Calculated properties

Compound & Symmetry & Case & Method & Remark & Result \\
\hline
As on Si's site near the interface of SiO2 on Si(001) (model 3) & - & site in the amorphous SiO$_2$ film, 1.6 Å off interface 2, CN = 4 (O) & r2SCAN meta-GGA & one site in one model; not converged with the cell's size; the same calculation in HSE06 missed its lab check & E$_t$ − E$_v$ (+1/0), Si 0.20 eV \\
Mo & Im-3m & C-Cl pair (interstitial C and Cl on Mo's site), 108-site supercell, 2.39 Å apart, sharing no host neighbours, C beside 5 Mo & r2SCAN meta-GGA & - & displacement of Cl from the ideal lattice site 0.97 Å \\
amorphous In-Ga-Zn oxide (In:Ga:Zn = 1:2:1) & - & O atom (bonded to 2 Ga at 1.81 to 1.86 Å), defect-free, quenched sample 8 & HSE06 on r2SCAN geometries & such values missed their lab check; a learned potential made the glass & oxygen-17 quadrupolar coupling C_Q 4.98 MHz \\
hydroxylated rutile SnO2(110), with 4.7 terminal OH and 4.7 bridging OH per nm² & - & ordered monolayer of the aminosilane C12H29NSi (O-H* + R-SiMe2(NMe2) → O-SiMe2R* + HNMe2, R = octyl), 2.33 molecules per nm², 1 per cell & rev-vdW-DF2 & not checked against measurements; sensitive to the slab's thickness & ΔE$_{rxn}$ per molecule (vs uncoated surface + gas, negative if favourable) -1.14 eV; grafting energy per unit area from the vapour onto the ungrafted surface (negative = favourable) -2.7 eV/nm² \\
Si–O bond cleavage in Si(OSiH$_3$)(OH)$_2$-OSiH$_3$ (a cluster model of SiO$_2$) by F⁻ in aqueous solution & - & no further explicit solvent waters, etchant at 1 M, associative pathway & r2SCAN-D4/SMD//B3LYP-D4 & this method missed its lab check; the change with temperature is unreliable; with so few waters the barrier may be far off & log10 k (Eyring, per bond, k in s⁻¹, 80 °C, 1 M etchant) 6.8 \\
CF$_3$CHO(ads) → CF$_3$CO(ads) + H(ads) on Ir(111) at an I precoverage of 2.9 nm⁻² & - & surface cell area 1.03 nm² & harmonic transition-state theory on optB88-vdW//rev-vdW-DF2 & the same calculation in rev-vdW-DF2 missed its lab check on clean surfaces' barriers; any barrier to entering the layer is left out; only an estimate, as no saddle converged & log10 of the reactive sticking coefficient at 300 °C, neglecting site blocking by the layer 0.0 \\
gas-phase reaction SiI(CH$_3$)$_3$ + HI → SiI$_2$(CH$_3$)$_2$ + CH$_4$ & - & - & PBE0-D3(BJ)//ωB97X-D3(BJ) & - & enthalpy of reaction at 298 K -84.3 kJ/mol \\
GaP (space group F-43m) doped with Si to 1.5×10²¹ cm⁻³ (6.25% substitution of Ga) & - & neutral dopants on a regular lattice, r2SCAN cell of the dopant-free crystal, SOC off & LAK on r2SCAN geometries & the same calculation in HSE06 missed its lab check & theoretical Δ(E$_C$ − E$_V$) on doping for the host-like band edges -0.047 eV \\
thermal ALD of Ni on an Ni(111) substrate with sequential Ni(CH2CHCH2)Cp and HCOOH exposures, Ni(CH2CHCH2)Cp first & - & doses: 10 Pa for 2 s then 100 Pa for 10 s, with 5 s purges & a mean-field microkinetic model on RPBE//rev-vdW-DF2 (worse than guessing on published processes) & this model missed its lab check; the model has no sink for the precursor's carbon, so any that stays limits growth; no growth of Ni; that may be false, as this functional puts deposition too far uphill & net growth per cycle (GPC) of Ni at 100 °C 0.00 atoms/nm²; net growth per cycle (GPC) of Ni at 200 °C 0.00 atoms/nm²; net growth per cycle (GPC) of Ni at 300 °C 0.00 atoms/nm²; net growth per cycle (GPC) of Ni at 400 °C 0.00 atoms/nm² \\
aqueous oxidation of the Si-Si bond of Si(OH)3-SiH2BH3⁻ (a cluster model of boron-doped silicon) by peracetic acid & - & reactants plus 3 explicit H2O, etchant conc. 1 M, multistep oxidative route & ωB97M-V/SMD//B3LYP-D4 & this method missed its lab check & gas-phase electronic component of the free-energy barrier at 25 °C -32.1 kJ/mol; continuum solvation contribution to ΔG‡ at 25 °C 43.5 kJ/mol; zero-point vibrational energy (ZPVE) contribution to the Gibbs energy of activation at 25 °C 14.4 kJ/mol; ΔH$_{therm}$ contribution to ΔG‡(25 °C) -7.5 kJ/mol; entropic barrier −TΔS‡ at 25 °C 71.2 kJ/mol \\
bond-cleaving attack of HF, accompanied by H$_3$PO$_4$, on the Si–N bond of the Si3N4 cluster model Si(NH$_2$)$_2$(OH)-N(SiH$_3$)$_2$ in water & - & 3 additional explicit water molecules, 1 M preassociated etchant, associative pathway & ωB97M-V/SMD//B3LYP-D4 & this method missed its lab check & Gibbs free energy of the Si–N-cleavage TS7 relative to the free reactants at 25 °C -55.4 kJ/mol; free energy of the product complex with respect to the isolated reactants at 25 °C -102.9 kJ/mol \\
GaN & - & Li at an interstitial site next to Li at the Ga position, charge +1, spin 1, about Cs symmetry, nucleus: N with 4 Ga at 1.93 to 1.95 Å, 2.98 Å from the atom with the most spin, mean of 2 alike & r2SCAN on HSE06 geometries & - & ¹⁴N nuclear quadrupole coupling constant 0.40 MHz; local spin population from Voronoi analysis 0.062 electrons \\
α-quartz SiO$_2$(10$\bar{1}$0) with 7.6 vicinal silanols per nm² & - & band of the symmetric Si-C stretch of CH3 bonded to Si (mixed with the symmetric Si-O stretch of O bonded to two Si; one mode per cell) at the reacting site after the step O-H* + SiMe3(NMe2) → O-SiMe3* + HNMe2, cell area 1.3 nm² & GGA-PBEsol & not checked against measurements; the product may have lower forms; less sure, as it couples to atoms that were held; rough, from few k-points & IR intensity per cell summed over both in-plane directions 23 km/mol \\
Nb$_4$N$_3$ & I4/mmm, No. 139 & vacancy-mediated migration of Ag, Nb-site substitutional–vacancy pair, vacancy also on the Nb site & optB86b-vdW on r2SCAN geometries & not checked against measurements & solute–vacancy binding enthalpy at 0 K (positive when the pair is bound) 0.35 eV \\
gaseous Mo(CO)5(PF3) & - & name: pentacarbonyl(trifluorophosphine)molybdenum & binary-encounter-Bethe (BEB) theory on G0W0 levels//ωB97X-D3(BJ) & not checked against measurements & maximum of the total ionization cross section σ$_{ion}$(E) for electron collisions 26.3 Å²; electron energy at which the ionization cross section peaks 92 eV \\
HfZrO4 & Pc & La on Hf's site next to Ta on Hf's site, polar orthorhombic phase, Hf and Zr in alternate (001) planes, charge -1, spin 1/2, about C1 symmetry, nucleus: La with 8 O at 2.22 to 2.96 Å, part of the defect, 3.79 Å from the atom with the most spin & HSE06 hybrid DFT & - & local spin population from Voronoi analysis 0.005 electrons; d-orbital spin population in the atom's PAW sphere 0.002 electrons; f-orbital spin population in the atom's PAW sphere 0.002 electrons \\
pair of neutral Re and Tl atoms in vacuum & - & lowest state found, E(AB) − E(A) − E(B) & scalar-relativistic PBE0 & not checked against measurements; lacks spin-orbit coupling, which matters here & interaction potential at an internuclear distance of 1.2 Å 143.1 eV; interaction potential at an internuclear distance of 1.3 Å 94.72 eV; interaction potential at an internuclear distance of 1.4 Å 63.45 eV; interaction potential at an internuclear distance of 1.5 Å 42.33 eV; interaction potential at an internuclear distance of 1.6 Å 28.16 eV; interaction potential at an internuclear distance of 1.8 Å 11.84 eV \\
gas-phase oxidative addition of CH$_4$ to RhH(PF$_3$)$_3$ to form RhH$_2$(CH$_3$)(PF$_3$)$_3$ & - & - & transition-state theory with Eckart tunneling on PW6B95-D3(BJ)//ωB97X-D3(BJ) & the same calculation in ωB97M-V missed its lab check on rates; may be far slower at low pressure & log10 k at 100 °C (high-pressure limit, k in cm³ molecule⁻¹ s⁻¹) -27.0; log10 k at 200 °C (high-pressure limit, k in cm³ molecule⁻¹ s⁻¹) -24.0; log10 k at 300 °C (high-pressure limit, k in cm³ molecule⁻¹ s⁻¹) -22.0; log10 k at 400 °C (high-pressure limit, k in cm³ molecule⁻¹ s⁻¹) -20.6 \\
isolated slab with 8 metal-atom layers built from bulk ferroelectric Pca21 ZrO$_2$ in the (101) orientation & - & polar c axis, coverage of 5 H$_2$O per 37 Å² on each face & one-shot HSE06 on r2SCAN+rVV10 orbitals and geometries & not checked against measurements; the bare film is only metastable; it may have no barrier to the lower form; some molecules are loosely bound and turn easily; sensitive to the arrangement of H; only metastable & Δ(E$_{vac}$ − E$_{VBM}$) relative to the bare film (bulk VBM, mean of the two faces) -0.19 eV \\
substitutional W on the Hf site near the interface of amorphous HfO$_2$ on monolayer WSe$_2$ & - & site in the amorphous HfO$_2$ film, 1.8 Å off interface 1, CN = 5 (O) & HSE06+D3(BJ) & one site in one model & spin-only total magnetic moment of the supercell, charge state 0 2 μ_B; closest-neighbor bond length of the W atom, to O, charge state 0 1.890 Å; IAO charge on the tungsten atom (q = 0) 1.55 e; highest Hirshfeld atomic spin density, on W, q = 0 1.49 μ_B \\
aqueous oxidation of the Si-Si bond of SiH(OH)-SiH2 in the ring SiH(OH)(SiH2)5 (a cluster model of amorphous silicon) by peracetic acid & - & reactants plus 3 explicit H2O, etchant conc. 1 M, multistep oxidative route & LC-ωPBE-D3(BJ)/SMD//B3LYP-D4 & this method missed its lab check; in ωB97M-V/SMD it lies below a neighboring minimum, so is no barrier from that side & free energy of activation from the separated reactants to the first transition state at 25 °C (Si–O bond formation with 2 hydrogen transfers) 62.9 kJ/mol \\
InGaZnO$_4$ & P2/m, No. 10 & W at the In position, Ga and Zn ordered in rows, charge +2, spin 1/2, on the In site with 6 O at a mean 2.19 Å, about Ci symmetry, nucleus: In with 6 O at 2.13 to 2.29 Å, 3.35 Å from the atom with the most spin, mean of 2 alike & PBEsol on HSE06 geometries & sensitive to the k-mesh & quadrupolar coupling constant C$_Q$ of ¹¹⁵In 157 MHz; local spin population from Voronoi analysis 0.025 electrons \\
gaseous triplet Ni(NH2)2(CO)3 & - & - & ωB97X-V & a species has a lower, rearranged form; a species is a high-lying triplet, not what would really form & μ$_{tot}$ 3.13 D \\
amorphous In-Ga-Zn oxide (In:Ga:Zn = 10:1:1) & - & O atom (neighbours In at 2.08 Å (which has 3 O), In at 2.12 Å (5 O), In at 2.26 Å (5 O), In at 2.52 Å (6 O); 2.87 Å from the defect) at an O vacancy (charge 0; the missing O was bonded to 4 In; nearest metals In at 1.4 Å, In at 2.1 Å, In at 2.2 Å, In at 2.5 Å and In at 3.8 Å) & r2SCAN meta-GGA & not checked against measurements; a learned potential made the glass; it may ionize in a larger cell; with the core hole its sign may differ & initial-state O 1s binding energy relative to the average for oxygen in the defect-free film -0.16 eV; initial-state chemical shift of the O 1s XPS binding energy from the same atom's defect-free value -0.41 eV \\
monoclinic HfO2 & P21/c & Nb on Hf's site next to interstitial N, charge -1, spin 1/2, about C1 symmetry, nucleus: Hf with 7 O at 2.02 to 2.28 Å, 3.28 Å from the atom with the most spin & r2SCAN on HSE06 geometries & hardly checked against measurements for such a metal; this charge is never the stable one; the isotropic part lacks core polarization & isotropic hyperfine coupling constant of ¹⁷⁷Hf 6.33 MHz; axial part (A∥ − A$_{iso}$)/2 of the ¹⁷⁷Hf hyperfine tensor 0.22 MHz \\
polar-oriented Al$_{0.25}$Ga$_{0.75}$N with Si$_3$N$_4$ overlayers & - & Al atom (bonded to 3 N at 1.89 to 1.95 Å; 1.8 Å from the defect's centre; 5.8 Å into the Al0.25Ga0.75N from the interface at the metal face (0001) of Al0.25Ga0.75N) at an N vacancy (charge 0; spin moment 1 μB; 5.8 Å into the Al0.25Ga0.75N from the interface at the N face (000-1) of Al0.25Ga0.75N) in a stack & HSE06 hybrid DFT & one small model of the interface & ground-state Al partial charge from intrinsic atomic orbitals 0.83 e \\
amorphous oxide with a metal composition of In:Ga:Zn = 2:1:3 & - & O atom (bonded to 1 In and 3 Zn; 2.81 Å from the defect) at an O vacancy holding two H (charge +2; as one H on metal and a hydroxyl; the missing O was bonded to 3 In and 1 Zn; nearest metals In at 2.0 Å, Zn at 2.3 Å, In at 2.4 Å, In at 2.8 Å and Zn at 2.8 Å) & r2SCAN meta-GGA & not checked against measurements; a learned potential made the glass; without the cell's charged background, about 0.2 eV higher per unit of positive charge; with the core hole its sign may differ & initial-state O 1s binding energy relative to the average for oxygen in the defect-free film -0.28 eV; initial-state chemical shift of the O 1s XPS binding energy from the same atom's defect-free value 0.24 eV \\
near-surface F out-diffusion in Rh(111) & - & the most weakly bound atom of an adsorbed layer of 5.3 F atoms/nm² (3 per cell), with the others left on the surface, from its most stable site 2.15 to 4.3 Å deep to that on the surface & RPBE + harmonic transition-state theory on rescaled rev-vdW-DF2 geometries and vibrations & not checked against measurements; a host atom moved far off its site; metastable, as a structure with a displaced host atom lies lower; a lower route may have been missed & base-10 logarithm of the rate constant in s⁻¹ at 200 °C 2.9; base-10 logarithm of the rate constant in s⁻¹ at 300 °C 4.5; base-10 logarithm of the rate constant in s⁻¹ at 400 °C 5.6 \\
MgO & - & N at the O position next to N at the O position, charge +2, spin 1, about D2h symmetry, nucleus: Mg with 5 O at 2.03 to 2.11 Å and 1 N at 2.34 Å, 2.34 Å from the atom with the most spin, mean of 4 alike & DD-PBE0 on HSE06 geometries & the isotropic part lacks core polarization & A$_{iso}$(²⁵Mg) -2.50 MHz; b(²⁵Mg) = (A∥ − a)/2 -0.54 MHz \\
amorphous oxide with a metal composition of In:Ga:Zn = 5:1:3 & - & H atom (of a hydroxyl; nearest O at 1.023 and 1.54 Å; its O has In at 2.24 Å (which has 5 O), In at 2.25 Å (6 O), In at 2.26 Å (5 O)) at an O vacancy holding two H (charge +2; as one H on metal and a hydroxyl; the missing O was bonded to 2 In and 2 Zn; nearest metals In at 1.9 Å, Zn at 2.1 Å, Zn at 2.2 Å, In at 2.6 Å and Zn at 3.7 Å) & HSE06 on r2SCAN geometries & such values missed their lab check, which had only other elements; a learned potential made the glass & quadrupolar coupling C_Q(²H) 0.144 MHz; asymmetry η$_Q$ of the quadrupole coupling tensor 0.03 \\
pristine Ta(110) & - & O atom (bonded to C, and to 2 Ta of the surface) of intact adsorbed hexafluoroacetylacetone (enol), areal coverage of 0.81 per square nanometer & r2SCAN ΔSCF on r2SCAN+rVV10 geometries & not checked against measurements & core-level O 1s binding-energy shift (relative to O bonded to C in gaseous Hhfac, after adding the adsorbate-free surface's work function) -2.11 eV; initial-state part of the O 1s shift (relative to O bonded to C in gaseous Hhfac, after adding the adsorbate-free surface's work function) 0.85 eV; final-state (screening) part of the O 1s shift (relative to O bonded to C in gaseous Hhfac, after adding the adsorbate-free surface's work function) -2.96 eV \\
(110)-oriented IrO$_2$ with a clean surface & - & etch step CCl4(g) → CCl3 (on 1 Ir) + Cl (on 1 Ir), where the CCl3 is held only through its Cl, with no bond from its C to the surface (CCl4 breaking its C-Cl bond), 1.20 nm² surface cell & r2SCAN+rVV10 & a far lower form of the product probably exists & zero-point contribution to the reaction energy, referenced to the separated reactants and taken to the product 0.02 eV \\